Calculated properties

crystal & space group & case & method & calculated band-gap energy [eV] \\
\hline
NaH & Fm-3m & -2.25% biaxial strain in the (001) plane & HSE06@PBE & 4.89 \\